Calculated properties

| Compound | Symmetry | Method | Unscreened plasma energy of free electrons [eV] | Least unscreened plasma energy over polarisations [eV] | Lowest plasmon [eV] | Plasmonic quality −ε1/ε2 at 633 nm | Sunlight absorbed by an opaque piece [%] | Daylight through a 10 nm film [%] |
|---|---|---|---|---|---|---|---|---|
| Y2Zn3Al | Imm2 | r²SCAN | 4.80 | 4.18 | 13.37 | 0.82 | 37 | 52 |